Simulation summary

zinc-blende GaP (F-43m), Cd dopant on a Ga site (CdGa), charge -1, atom: P with 3 Ga at 2.32 Å and 1 Cd at 2.49 Å, 2.5 Å from the defect
functional: HSE06 ΔSCF on r²SCAN geometries
remark: such values missed their lab check, which had only other elements; one k-point can split like atoms by about 0.3 eV
core-level P 2p binding-energy shift (relative to the perfect crystal): -0.72 eV